DFT results

With HISS, we obtain for a Ge dangling bond (backed by three Ge) with added OH near the interface of HfO2 on Ge(001) (0.6 Å into the Ge from interface 2, the lower (001) face of Ge against HfO2) (remark: one site in one model; the site was built around H, so may be tight; a lower structure may be missing; the passivant also bonds to other atoms; a nearby site is lower; a lower state of another sort isn't counted; its depth differs with its charge; not checked against measurements) a passivation reaction energy (negative if exothermic) exchanging atoms with O2 molecules and H2 molecules (Fermi level at mid-gap of Ge) of -3.89 eV and a passivation reaction energy (negative if exothermic) from H2O, releasing 1/2 H2 (Fermi level at mid-gap of Ge) of -1.13 eV.
With HISS, we obtain for a Si dangling bond (backed by two Si and one O) with added OH near the interface of SiO2 on Si0.75Ge0.25(001) strained to Si (within Si0.75Ge0.25, 0.8 Å from interface no. 2) (remark: one site in one model; the site was built around H, so may be tight; a lower structure may be missing; not checked against measurements) a passivation reaction energy (negative if exothermic) exchanging atoms with O2 molecules and H2 molecules (Fermi level at mid-gap of Si0.75Ge0.25) of -4.23 eV and a passivation reaction energy (negative if exothermic) from H2O, releasing 1/2 H2 (Fermi level at mid-gap of Si0.75Ge0.25) of -1.47 eV.
With DFT-HSE06, we obtain for a Si dangling bond (backed by two Si and one O) with added OH near the interface of SiO2 on Si(001) (1.3 Å into the Si from interface 1) (remark: one site in one model; the site was built around H, so may be tight; a lower structure may be missing; its depth differs with its charge; not checked against measurements) a passivation reaction energy (negative if exothermic) exchanging atoms with O2 molecules and H2 molecules (Fermi level at mid-gap of Si) of -4.77 eV and a passivation reaction energy (negative if exothermic) from H2O, releasing 1/2 H2 (Fermi level at mid-gap of Si) of -2.15 eV.
With DFT-HSE06, we obtain for a Si dangling bond (backed by three N) with added OH near the interface of Si3N4 on the polar faces of Al0.25Ga0.75N (1.0 Å into the amorphous Si3N4 from interface 2, the N face, (000-1), of Al0.25Ga0.75N against Si3N4) (remark: one site in one model; the site was built around H, so may be tight; a lower structure may be missing; not checked against measurements) a passivation reaction energy (negative if exothermic) exchanging atoms with O2 molecules and H2 molecules (Fermi level at mid-gap of Al0.25Ga0.75N) of -3.78 eV and a passivation reaction energy (negative if exothermic) from H2O, releasing 1/2 H2 (Fermi level at mid-gap of Al0.25Ga0.75N) of -1.17 eV.